{"formula": "decomposition of adsorbed PF to adsorbed atomic F and P on silicon-terminated PtSi(011) (b < a < c axis convention)", "xc": "harmonic transition-state theory on r2SCAN+rVV10//rev-vdW-DF2", "remark": "the same calculation in rev-vdW-DF2 missed its lab check on barriers", "log10 of the forward rate constant in s⁻¹ (200 °C)": 8.4, "log10 of the forward rate constant in s⁻¹ (300 °C)": 9.1, "log10 of the forward rate constant in s⁻¹ (400 °C)": 9.6, "log10 of the backward rate constant in s⁻¹ (300 °C, per site at unit coverages)": -3.1}
{"formula": "the reaction Co(CH2CHCH2)(CO)* → Co(CO)* + CH2CHCH2* on Co/Si-terminated CoSi(100) precovered with 12.8 Si per nm²", "case": "1.17 nm² cell", "xc": "harmonic transition-state theory on r2SCAN+rVV10//rev-vdW-DF2", "remark": "the same calculation in rev-vdW-DF2 missed its lab check on clean surfaces' barriers; the surface itself rearranges; the layer rearranges into a higher form than its reference, and a lower one may exist; the slab's lower magnetic state isn't used", "log10 of the forward rate constant in s⁻¹ (200 °C)": 1.4, "log10 of the forward rate constant in s⁻¹ (300 °C)": 3.5, "log10 of the forward rate constant in s⁻¹ (400 °C)": 5.0, "log10 of the backward rate constant in s⁻¹ (300 °C, per site at unit coverages)": -3.4}
{"formula": "reaction Ni(Cp)* + H* → Ni* + CpH* on Si-terminated NiSi2(111)", "xc": "harmonic transition-state theory on rev-vdW-DF2", "remark": "this method missed its lab check on barriers; the saddle is only one stage's, and another may be higher; DFT didn't follow the whole path", "log10 of the forward rate constant in s⁻¹ (200 °C, per site at unit coverages)": -3.1, "log10 of the forward rate constant in s⁻¹ (300 °C, per site at unit coverages)": -0.5, "log10 of the forward rate constant in s⁻¹ (400 °C, per site at unit coverages)": 1.3, "log10 of the backward rate constant in s⁻¹ (300 °C, per site at unit coverages)": 0.6}
{"formula": "Al(CH3)3F(a) → Al(CH3)2F(a) + CH3(a) on the molybdenum (111) surface", "xc": "harmonic transition-state theory on rev-vdW-DF2", "remark": "this method missed its lab check on barriers; no saddle, as the path falls straight to the products", "log10 of the forward rate constant in s⁻¹ (200 °C)": 12.3, "log10 of the forward rate constant in s⁻¹ (300 °C)": 12.3, "log10 of the forward rate constant in s⁻¹ (400 °C)": 12.4, "log10 of the backward rate constant in s⁻¹ (300 °C, per site at unit coverages)": -2.0}
{"formula": "reaction Al(C2H5)(EtCp)* → Al(EtCp)* + C2H5* on Al/Ir-terminated IrAl(110)", "xc": "harmonic transition-state theory on r2SCAN+rVV10//rev-vdW-DF2", "remark": "the same calculation in rev-vdW-DF2 missed its lab check on barriers; a much lower path may exist; no saddle was found on the path", "log10 of the forward rate constant in s⁻¹ (200 °C)": 1.1, "log10 of the forward rate constant in s⁻¹ (300 °C)": 3.5, "log10 of the forward rate constant in s⁻¹ (400 °C)": 5.2, "log10 of the backward rate constant in s⁻¹ (300 °C, per site at unit coverages)": 5.0}
{"formula": "reaction Ni(tmeda)Cl* → Ni(tmeda)* + Cl* on Ni-terminated δ-Ni2Si(100) (axes b < a < c)", "case": "tmeda: tetramethylethylenediamine", "xc": "harmonic transition-state theory on r2SCAN+rVV10//rev-vdW-DF2", "remark": "the same calculation in rev-vdW-DF2 missed its lab check on barriers", "log10 of the forward rate constant in s⁻¹ (200 °C)": 12.1, "log10 of the forward rate constant in s⁻¹ (300 °C)": 12.1, "log10 of the forward rate constant in s⁻¹ (400 °C)": 12.2, "log10 of the backward rate constant in s⁻¹ (300 °C, per site at unit coverages)": 9.2}
{"formula": "elementary step SiH2F* + * → SiH2* + F* on TaSi2(10-12) with Si termination", "xc": "harmonic transition-state theory on optB88-vdW//rev-vdW-DF2", "remark": "the same calculation in rev-vdW-DF2 missed its lab check on barriers; the surface itself rearranges", "log10 of the forward rate constant in s⁻¹ (200 °C)": 9.6, "log10 of the forward rate constant in s⁻¹ (300 °C)": 10.1, "log10 of the forward rate constant in s⁻¹ (400 °C)": 10.4, "log10 of the backward rate constant in s⁻¹ (300 °C, per site at unit coverages)": 10.0}
{"formula": "CH3CCH(a) → CH3C(a) + CH(a), NiAl(110), Al/Ni termination", "xc": "harmonic transition-state theory on optB88-vdW//rev-vdW-DF2", "remark": "the same calculation in rev-vdW-DF2 missed its lab check on barriers", "log10 of the forward rate constant in s⁻¹ (200 °C)": -3.0, "log10 of the forward rate constant in s⁻¹ (300 °C)": -0.2, "log10 of the forward rate constant in s⁻¹ (400 °C)": 1.8, "log10 of the backward rate constant in s⁻¹ (300 °C, per site at unit coverages)": 5.0, "log10 of the reaction probability per collision from the gas (300 °C)": -1.0}
{"formula": "the reaction SiN* → N* + Si* on Ru(10-15)", "xc": "harmonic transition-state theory on optB88-vdW//rev-vdW-DF2", "remark": "the same calculation in rev-vdW-DF2 missed its lab check on barriers", "log10 of the forward rate constant in s⁻¹ (200 °C)": 4.9, "log10 of the forward rate constant in s⁻¹ (300 °C)": 6.3, "log10 of the forward rate constant in s⁻¹ (400 °C)": 7.3, "log10 of the backward rate constant in s⁻¹ (300 °C, per site at unit coverages)": 0.8}
{"formula": "AlH(CH3)Cl(ads) → AlH(CH3)(ads) + Cl(ads) on Al3Sc(111) with mixed Al/Sc termination", "xc": "harmonic transition-state theory on optB88-vdW//rev-vdW-DF2", "remark": "the same calculation in rev-vdW-DF2 missed its lab check on barriers", "log10 of the forward rate constant in s⁻¹ (200 °C)": 12.0, "log10 of the forward rate constant in s⁻¹ (300 °C)": 12.1, "log10 of the forward rate constant in s⁻¹ (400 °C)": 12.1, "log10 of the backward rate constant in s⁻¹ (300 °C, per site at unit coverages)": 9.2, "log10 of the reaction probability per collision from the gas (300 °C)": 0.0}
{"formula": "formation of Mo(HCl)(NH2)Cl4* from Mo(NH3)Cl5* on the Mo/N-terminated (001) surface of β-Mo2N", "xc": "harmonic transition-state theory on RPBE//rev-vdW-DF2", "remark": "only an estimate, as no saddle converged", "log10 of the forward rate constant in s⁻¹ (200 °C)": -9.6, "log10 of the forward rate constant in s⁻¹ (300 °C)": -5.5, "log10 of the forward rate constant in s⁻¹ (400 °C)": -2.7}
{"formula": "surface reaction SiH4* + Cl* ⟶ SiH3* + HCl* on the Si/Ti-terminated Ti5Si3(0001) slab", "xc": "harmonic transition-state theory on r2SCAN+rVV10//rev-vdW-DF2", "remark": "the same calculation in rev-vdW-DF2 missed its lab check on barriers; run without spin, with rev-vdW-DF2's change with spin added; the program warned about an electronic state", "log10 of the forward rate constant in s⁻¹ (200 °C, per site at unit coverages)": -20.6, "log10 of the forward rate constant in s⁻¹ (300 °C, per site at unit coverages)": -14.5, "log10 of the forward rate constant in s⁻¹ (400 °C, per site at unit coverages)": -10.1, "log10 of the backward rate constant in s⁻¹ (300 °C, per site at unit coverages)": 8.5}
{"formula": "C2H2(ads) → 2 CH(ads) on Rh(111) with 4.0 preadsorbed I atoms per nm²", "case": "slab cell with a surface area of 1.01 nm²", "xc": "harmonic transition-state theory on optB88-vdW//rev-vdW-DF2", "remark": "the same calculation in rev-vdW-DF2 missed its lab check on clean surfaces' barriers; only an estimate, as no saddle converged", "log10 of the forward rate constant in s⁻¹ (200 °C)": 7.1, "log10 of the forward rate constant in s⁻¹ (300 °C)": 8.1, "log10 of the forward rate constant in s⁻¹ (400 °C)": 8.8, "log10 of the backward rate constant in s⁻¹ (300 °C, per site at unit coverages)": 4.4}
{"formula": "fragmentation (CH3)2NNH2(a) → N(CH3)2(a) + NH2(a) on (10-11)-oriented ε-TaN with nitrogen termination", "xc": "harmonic transition-state theory on optB88-vdW//rev-vdW-DF2", "remark": "the same calculation in rev-vdW-DF2 missed its lab check on barriers", "log10 of the forward rate constant in s⁻¹ (200 °C)": 11.1, "log10 of the forward rate constant in s⁻¹ (300 °C)": 11.5, "log10 of the forward rate constant in s⁻¹ (400 °C)": 11.8, "log10 of the backward rate constant in s⁻¹ (300 °C, per site at unit coverages)": -19.2, "log10 of the reaction probability per collision from the gas (300 °C)": 0.0}
{"formula": "*AlH(CH3)2 + *CuI → *AlH(CH3)2I + *Cu on Al-terminated θ-phase CuAl2(001)", "xc": "harmonic transition-state theory on rev-vdW-DF2", "remark": "this method missed its lab check on barriers; the surface itself rearranges", "log10 of the forward rate constant in s⁻¹ (200 °C, per site at unit coverages)": 5.1, "log10 of the forward rate constant in s⁻¹ (300 °C, per site at unit coverages)": 6.2, "log10 of the forward rate constant in s⁻¹ (400 °C, per site at unit coverages)": 7.1, "log10 of the backward rate constant in s⁻¹ (300 °C, per site at unit coverages)": 9.1}
{"formula": "CH2NH2* dissociation into CH2* + NH2* on the silicon-terminated (210) surface of HfSi (b < c < a setting)", "xc": "harmonic transition-state theory on r2SCAN+rVV10//rev-vdW-DF2", "remark": "the same calculation in rev-vdW-DF2 missed its lab check on barriers", "log10 of the forward rate constant in s⁻¹ (200 °C)": 3.2, "log10 of the forward rate constant in s⁻¹ (300 °C)": 5.0, "log10 of the forward rate constant in s⁻¹ (400 °C)": 6.3, "log10 of the backward rate constant in s⁻¹ (300 °C, per site at unit coverages)": -3.3}
{"formula": "the reaction Hf(NH)Cl* → Hf(NH)* + Cl* on Hf/N-terminated HfN(100)", "xc": "harmonic transition-state theory on RPBE//rev-vdW-DF2", "remark": "the program warned about an electronic state", "log10 of the forward rate constant in s⁻¹ (200 °C)": 2.3, "log10 of the forward rate constant in s⁻¹ (300 °C)": 4.2, "log10 of the forward rate constant in s⁻¹ (400 °C)": 5.4, "log10 of the backward rate constant in s⁻¹ (300 °C, per site at unit coverages)": 9.6}
{"formula": "surface reaction CH3CH(CH3)N(ads) + O(ads) → CH3C(CH3)N(ads) + OH(ads) on Ni(111)", "xc": "harmonic transition-state theory on optB88-vdW//rev-vdW-DF2", "remark": "the same calculation in rev-vdW-DF2 missed its lab check on barriers", "log10 of the forward rate constant in s⁻¹ (200 °C, per site at unit coverages)": 1.2, "log10 of the forward rate constant in s⁻¹ (300 °C, per site at unit coverages)": 3.3, "log10 of the forward rate constant in s⁻¹ (400 °C, per site at unit coverages)": 4.8, "log10 of the backward rate constant in s⁻¹ (300 °C, per site at unit coverages)": 3.6}
{"formula": "the reaction Ti(N(CH3)2)2Cl2* + H* → Ti(N(CH3)2)Cl2* + HN(CH3)2* on N/Ti-terminated TiN(100)", "xc": "harmonic transition-state theory on r2SCAN+rVV10//rev-vdW-DF2", "remark": "the same calculation in rev-vdW-DF2 missed its lab check on barriers; the saddle is only one stage's, and another may be higher; DFT didn't follow the whole path", "log10 of the forward rate constant in s⁻¹ (200 °C, per site at unit coverages)": -3.0, "log10 of the forward rate constant in s⁻¹ (300 °C, per site at unit coverages)": -0.1, "log10 of the forward rate constant in s⁻¹ (400 °C, per site at unit coverages)": 2.0, "log10 of the backward rate constant in s⁻¹ (300 °C, per site at unit coverages)": 5.8}
{"formula": "SiCl2SiCl3(a) → SiCl3(a) + SiCl2(a), CoSi2(110), Co/Si termination", "xc": "harmonic transition-state theory on rev-vdW-DF2", "remark": "this method missed its lab check on barriers", "log10 of the forward rate constant in s⁻¹ (200 °C)": 6.5, "log10 of the forward rate constant in s⁻¹ (300 °C)": 7.6, "log10 of the forward rate constant in s⁻¹ (400 °C)": 8.4, "log10 of the backward rate constant in s⁻¹ (300 °C, per site at unit coverages)": 3.5}
{"formula": "(CH3)2NNH2(a) → N(CH3)2(a) + NH2(a) on the copper (111) surface", "xc": "harmonic transition-state theory on optB88-vdW//rev-vdW-DF2", "remark": "the same calculation in rev-vdW-DF2 missed its lab check on barriers", "log10 of the forward rate constant in s⁻¹ (200 °C)": 6.2, "log10 of the forward rate constant in s⁻¹ (300 °C)": 7.5, "log10 of the forward rate constant in s⁻¹ (400 °C)": 8.5, "log10 of the backward rate constant in s⁻¹ (300 °C, per site at unit coverages)": 2.2, "log10 of the reaction probability per collision from the gas (300 °C)": -2.1}
{"formula": "C2H2(ads) → 2 CH(ads) on Ir(111) with 3.9 preadsorbed C atoms per nm²", "case": "slab cell with a surface area of 1.03 nm²", "xc": "harmonic transition-state theory on rev-vdW-DF2", "remark": "this method missed its lab check on clean surfaces' barriers; the search may have missed a lower arrangement of the layer; the barrier may be far too high, as the top wasn't joined to the reactant; no saddle, as the path falls straight to the products", "log10 of the forward rate constant in s⁻¹ (200 °C)": 4.2, "log10 of the forward rate constant in s⁻¹ (300 °C)": 5.7, "log10 of the forward rate constant in s⁻¹ (400 °C)": 6.8, "log10 of the backward rate constant in s⁻¹ (300 °C, per site at unit coverages)": 3.5}
{"formula": "N(CH3)2 transfer from adsorbed Al(N(CH3)2)2Cl to the Al-terminated Al3Ta(110) surface to leave adsorbed Al(N(CH3)2)Cl", "xc": "harmonic transition-state theory on RPBE//rev-vdW-DF2", "log10 of the forward rate constant in s⁻¹ (200 °C)": 3.3, "log10 of the forward rate constant in s⁻¹ (300 °C)": 5.0, "log10 of the forward rate constant in s⁻¹ (400 °C)": 6.3, "log10 of the backward rate constant in s⁻¹ (300 °C, per site at unit coverages)": 5.5, "log10 of the reaction probability per collision from the gas (300 °C)": -1.9}
{"formula": "the reaction SiCl3CH3* → SiCl2CH3* + Cl* on Ni/Si-terminated NiSi(111)", "xc": "harmonic transition-state theory on RPBE//rev-vdW-DF2", "remark": "the reactant is unbound in this method, so this means little", "log10 of the forward rate constant in s⁻¹ (200 °C)": 2.4, "log10 of the forward rate constant in s⁻¹ (300 °C)": 4.1, "log10 of the forward rate constant in s⁻¹ (400 °C)": 5.3}
{"formula": "Al–Cl bond cleavage (Al(Me-amd)Cl* → Al(Me-amd)* + Cl*) on the Al/Rh termination of RhAl(110)", "case": "Me-amd: N,N'-dimethylacetamidinate", "xc": "harmonic transition-state theory on optB88-vdW//rev-vdW-DF2", "remark": "the same calculation in rev-vdW-DF2 missed its lab check on barriers", "log10 of the forward rate constant in s⁻¹ (200 °C)": 9.7, "log10 of the forward rate constant in s⁻¹ (300 °C)": 10.4, "log10 of the forward rate constant in s⁻¹ (400 °C)": 11.0, "log10 of the backward rate constant in s⁻¹ (300 °C, per site at unit coverages)": 10.7}
{"formula": "reaction H2* → 2 H* on Si-terminated tetragonal MoSi2(112) precovered with 12.1 Si per nm²", "case": "slab cell with a surface area of 1.24 nm²", "xc": "harmonic transition-state theory on optB88-vdW//rev-vdW-DF2", "remark": "the same calculation in rev-vdW-DF2 missed its lab check on clean surfaces' barriers; the surface itself rearranges; the layer rearranges into a lower form than its reference", "log10 of the forward rate constant in s⁻¹ (200 °C)": 2.2, "log10 of the forward rate constant in s⁻¹ (300 °C)": 3.5, "log10 of the forward rate constant in s⁻¹ (400 °C)": 4.4, "log10 of the backward rate constant in s⁻¹ (300 °C, per site at unit coverages)": -2.9, "log10 of the reaction probability per collision from the gas (300 °C)": -7.8}
{"formula": "reaction SiCl* → Cl* + Si* on Si-terminated ZrSi2(021) (axes c < a < b)", "xc": "harmonic transition-state theory on r2SCAN+rVV10//rev-vdW-DF2", "remark": "the same calculation in rev-vdW-DF2 missed its lab check on barriers", "log10 of the forward rate constant in s⁻¹ (200 °C)": 3.8, "log10 of the forward rate constant in s⁻¹ (300 °C)": 5.3, "log10 of the forward rate constant in s⁻¹ (400 °C)": 6.4, "log10 of the backward rate constant in s⁻¹ (300 °C, per site at unit coverages)": 1.8}
{"formula": "elementary step Al(CH3)Br2* + * → Al(CH3)Br* + Br* on Al3Ti(110) with Al termination", "xc": "harmonic transition-state theory on r2SCAN+rVV10//rev-vdW-DF2", "remark": "the same calculation in rev-vdW-DF2 missed its lab check on barriers", "log10 of the forward rate constant in s⁻¹ (200 °C)": 11.0, "log10 of the forward rate constant in s⁻¹ (300 °C)": 11.3, "log10 of the forward rate constant in s⁻¹ (400 °C)": 11.5, "log10 of the backward rate constant in s⁻¹ (300 °C, per site at unit coverages)": 12.2, "log10 of the reaction probability per collision from the gas (300 °C)": 0.0}
{"formula": "AlCl2F(ads) → AlClF(ads) + Cl(ads) on CoAl(110) with mixed Al/Co termination", "xc": "harmonic transition-state theory on r2SCAN+rVV10//rev-vdW-DF2", "remark": "the same calculation in rev-vdW-DF2 missed its lab check on barriers; the slab's lower magnetic state isn't used", "log10 of the forward rate constant in s⁻¹ (200 °C)": 11.9, "log10 of the forward rate constant in s⁻¹ (300 °C)": 12.0, "log10 of the forward rate constant in s⁻¹ (400 °C)": 12.1, "log10 of the backward rate constant in s⁻¹ (300 °C, per site at unit coverages)": 8.1, "log10 of the reaction probability per collision from the gas (300 °C)": 0.0}
{"formula": "the reaction AlH2(N(CH3)3)* → AlH(N(CH3)3)* + H* on Al-terminated RuAl(100)", "xc": "harmonic transition-state theory on RPBE//rev-vdW-DF2", "log10 of the forward rate constant in s⁻¹ (200 °C)": 4.8, "log10 of the forward rate constant in s⁻¹ (300 °C)": 6.4, "log10 of the forward rate constant in s⁻¹ (400 °C)": 7.4, "log10 of the backward rate constant in s⁻¹ (300 °C, per site at unit coverages)": 9.9}
{"formula": "the reaction Rh(CH3C(O)CHC(CH2)O)(CO)2* → Rh(CO)2* + CH3C(O)CHC(CH2)O* on Si-terminated MnP-type RhSi(011) (axes b < a < c)", "xc": "harmonic transition-state theory on RPBE//rev-vdW-DF2", "remark": "only an estimate, as no saddle converged", "log10 of the forward rate constant in s⁻¹ (200 °C)": 12.3, "log10 of the forward rate constant in s⁻¹ (300 °C)": 12.3, "log10 of the forward rate constant in s⁻¹ (400 °C)": 12.4, "log10 of the backward rate constant in s⁻¹ (300 °C, per site at unit coverages)": 5.3}
{"formula": "the reaction SiHF2* → SiHF* + F* on Si-terminated C54-TiSi2(111)", "xc": "harmonic transition-state theory on r2SCAN+rVV10//rev-vdW-DF2", "remark": "the same calculation in rev-vdW-DF2 missed its lab check on barriers", "log10 of the forward rate constant in s⁻¹ (200 °C)": 7.9, "log10 of the forward rate constant in s⁻¹ (300 °C)": 8.7, "log10 of the forward rate constant in s⁻¹ (400 °C)": 9.3, "log10 of the backward rate constant in s⁻¹ (300 °C, per site at unit coverages)": 10.4}